Simulation summary

At the r2SCAN+rVV10 with HSE06 band edges level, Pa-3 PdSb2(110) on P-1 Te3SeO8(001) (remark: this method failed a lab check: a barrier's change between two metals on one substrate) shows an n-type Schottky barrier of 1.15 eV and a p-type Schottky barrier of 2.77 eV.

According to r2SCAN+rVV10 with HSE06 band edges, Pt (111)/Y<sub>2</sub>SiO<sub>5</sub> (−111) has an n-type Schottky barrier of 3.90 eV.

At the r2SCAN+rVV10 with HSE06 band edges level, the tetragonal YSi<sub>2</sub> (001)/orthorhombic ZrGeTe<sub>4</sub> (010) interface (remark: this method failed a lab check: a barrier's change between two metals on one substrate) shows an n-type Schottky barrier of 0.574 eV and a p-type Schottky barrier of 0.0646 eV.

According to r2SCAN+rVV10 with HSE06 band edges, the fcc Au (111)/rhombohedral BiI<sub>3</sub> (0001) interface (remark: this method failed a lab check: a barrier's change between two metals on one substrate) has an n-type Schottky barrier of -0.0939 eV and a p-type Schottky barrier of 2.10 eV.

According to r2SCAN+rVV10 with HSE06 band edges, TiN(001) on Sr-ended SrHfO3(101) (orthorhombic perovskite structure) has an n-type Schottky barrier of 0.988 eV.

According to r2SCAN+rVV10 with HSE06 band edges, the tetragonal FePt (001)/delafossite CuCrO<sub>2</sub> (1-102) interface (remark: this method failed a lab check: a barrier's change between two metals on one substrate) has an n-type Schottky barrier of 1.51 eV and a p-type Schottky barrier of 1.75 eV.

At the r2SCAN+rVV10 with HSE06 band edges level, the hexagonal TaSi<sub>2</sub> (10-10)/cubic NaCl (100) interface (remark: this method failed a lab check: a barrier's change between two metals on one substrate) shows an n-type Schottky barrier of 1.66 eV and a p-type Schottky barrier of 5.02 eV.

At the r2SCAN+rVV10 with HSE06 band edges level, the tetragonal WSi<sub>2</sub> (101)/monoclinic BaBiO<sub>3</sub> (010) interface (remark: this method failed a lab check: a barrier's change between two metals on one substrate) shows an n-type Schottky barrier of -0.104 eV and a p-type Schottky barrier of 0.692 eV.

According to r2SCAN+rVV10 with HSE06 band edges, Mo (110)/NaF (001) has an n-type Schottky barrier of 3.30 eV.

At the r2SCAN+rVV10 with HSE06 band edges level, the tetragonal InBi (102)/trirutile Bi<sub>2</sub>MgO<sub>6</sub> (101) interface, lattice match 2 (remark: this method failed a lab check: a barrier's change between two metals on one substrate) shows an n-type Schottky barrier of -0.898 eV and a p-type Schottky barrier of 1.97 eV.

At the r2SCAN with HSE06 band edges level, a Fe<sub>3</sub>Si contact to Ge (110) shows an n-type Schottky barrier of 0.379 eV and a p-type Schottky barrier of 0.274 eV.

According to r2SCAN+rVV10 with HSE06 band edges, Fm-3m Cu(111) on Cccm SrGa2Te4(010) (remark: this method failed a lab check: a barrier's change between two metals on one substrate) has an n-type Schottky barrier of -0.0386 eV and a p-type Schottky barrier of 0.885 eV.

According to r2SCAN+rVV10 with HSE06 band edges, the monoclinic NbSb<sub>2</sub> (001)/orthorhombic BaTiO<sub>3</sub> (100) interface (remark: this method failed a lab check: a barrier's change between two metals on one substrate) has an n-type Schottky barrier of 0.213 eV and a p-type Schottky barrier of 3.30 eV.

At the r2SCAN+rVV10 with HSE06 band edges level, Pbcn Mo2C(010) on R-3c IrF3(01-12) (remark: this method failed a lab check: a barrier's change between two metals on one substrate) shows an n-type Schottky barrier of 2.41 eV and a p-type Schottky barrier of 0.816 eV.

According to r2SCAN+rVV10 with HSE06 band edges, the cubic Nb<sub>3</sub>Sn (111)/trigonal Tm<sub>2</sub>O<sub>2</sub>S (0001) interface (remark: this method failed a lab check: a barrier's change between two metals on one substrate; 4f levels left out) has an n-type Schottky barrier of 1.47 eV and a p-type Schottky barrier of 2.66 eV.

At the r2SCAN+rVV10 with HSE06 band edges level, the fcc Au (111)/tetragonal Sr<sub>2</sub>ZnN<sub>2</sub> (001) interface, lattice match 3 (remark: this method failed a lab check: a barrier's change between two metals on one substrate) shows an n-type Schottky barrier of 1.27 eV and a p-type Schottky barrier of 0.351 eV.

At the r2SCAN+rVV10 with HSE06 band edges level, the bcc Nb (110)/orthorhombic NiFe<sub>2</sub>O<sub>4</sub> (100) [spinel (110)] interface (remark: this method failed a lab check: a barrier's change between two metals on one substrate) shows an n-type Schottky barrier of 0.899 eV and a p-type Schottky barrier of 1.61 eV.

According to r2SCAN+rVV10 with HSE06 band edges, the tetragonal TiAl (101)/trigonal GaPO<sub>4</sub> (0001) interface (remark: this method failed a lab check: a barrier's change between two metals on one substrate) has an n-type Schottky barrier of 1.41 eV and a p-type Schottky barrier of 5.30 eV.

According to r2SCAN+rVV10 with HSE06 band edges, the tetragonal VNi<sub>3</sub> (101)/orthorhombic Ba<sub>2</sub>ZnAs<sub>2</sub> (110) interface (remark: this method failed a lab check: a barrier's change between two metals on one substrate) has an n-type Schottky barrier of 0.0885 eV and a p-type Schottky barrier of 1.03 eV.

At the r2SCAN+rVV10 with HSE06 band edges level, the hexagonal Ru<sub>2</sub>B<sub>3</sub> (10-12)/hexagonal Al<sub>5</sub>C<sub>3</sub>N (0001) interface (remark: this method failed a lab check: a barrier's change between two metals on one substrate) shows an n-type Schottky barrier of 0.876 eV and a p-type Schottky barrier of 1.43 eV.

According to r2SCAN+rVV10 with HSE06 band edges, the tetragonal Ta<sub>2</sub>B (101)/orthorhombic ScAlO<sub>3</sub> (110) interface (remark: this method failed a lab check: a barrier's change between two metals on one substrate) has an n-type Schottky barrier of 2.01 eV and a p-type Schottky barrier of 4.53 eV.

At the r2SCAN+rVV10 with HSE06 band edges level, a 1T-TaS<sub>2</sub> contact to 1L-SnSe<sub>2</sub> (remark: this method failed a lab check: a barrier's change between two contacts, against spectra) shows an n-type Schottky barrier of 0.289 eV and a p-type Schottky barrier of 1.15 eV.

At the r2SCAN+rVV10 with HSE06 band edges level, the fcc Pt (100)/β-BeO<sub>2</sub>H<sub>2</sub> (001) interface (remark: this method failed a lab check: a barrier's change between two metals on one substrate) shows an n-type Schottky barrier of 3.30 eV and a p-type Schottky barrier of 4.31 eV.

According to r2SCAN+rVV10 with HSE06 band edges, I4/mmm Mn2Au(110) on C2/m In2Si2O7(010) (remark: this method failed a lab check: a barrier's change between two metals on one substrate) has an n-type Schottky barrier of 1.14 eV and a p-type Schottky barrier of 3.64 eV.

At the r2SCAN with HSE06 band edges level, a Lu contact to Si (110) shows an n-type Schottky barrier of 0.475 eV and a p-type Schottky barrier of 0.644 eV.

At the r2SCAN+rVV10 with HSE06 band edges level, Pm-3m ScPt3(110) on P61 In2Se3(10-10) (remark: this method failed a lab check: a barrier's change between two metals on one substrate) shows an n-type Schottky barrier of 0.389 eV and a p-type Schottky barrier of 1.48 eV.

According to r2SCAN+rVV10 with HSE06 band edges, the CsCl-type HoHg (111)/tetragonal NaMgAs (001) interface (remark: this method failed a lab check: a barrier's change between two metals on one substrate; 4f levels left out) has an n-type Schottky barrier of -0.0143 eV and a p-type Schottky barrier of 1.77 eV.

At the r2SCAN+rVV10 with HSE06 band edges level, Pnnm CrB4(001) on R-3c LaAlO3(0001) (remark: this method failed a lab check: a barrier's change between two metals on one substrate) shows an n-type Schottky barrier of 1.35 eV and a p-type Schottky barrier of 3.90 eV.

According to r2SCAN+rVV10 with HSE06 band edges, the hcp Tl (10-11)/orthorhombic Rb<sub>2</sub>PtS<sub>2</sub> (011) interface (remark: this method failed a lab check: a barrier's change between two metals on one substrate) has an n-type Schottky barrier of 1.10 eV and a p-type Schottky barrier of 1.31 eV.

At the r2SCAN+rVV10 with HSE06 band edges level, the hexagonal Ti<sub>2</sub>InN (0001)/rock-salt MgO (100) interface (remark: this method failed a lab check: a barrier's change between two metals on one substrate) shows an n-type Schottky barrier of 2.51 eV and a p-type Schottky barrier of 4.18 eV.

According to r2SCAN+rVV10 with HSE06 band edges, the marcasite-type CuSe<sub>2</sub> (001)/cuprite Cu<sub>2</sub>O (111) interface, lattice match 2 (remark: this method failed a lab check: a barrier's change between two metals on one substrate) has an n-type Schottky barrier of 1.02 eV and a p-type Schottky barrier of 0.928 eV.

At the r2SCAN+rVV10 with HSE06 band edges level, the 413 MAX phase AlTi<sub>4</sub>N<sub>3</sub> (0001)/monoclinic HfZrO<sub>4</sub> (102) [ferroelectric hafnia (210)] interface (remark: this method failed a lab check: a barrier's change between two metals on one substrate) shows an n-type Schottky barrier of 1.14 eV and a p-type Schottky barrier of 4.58 eV.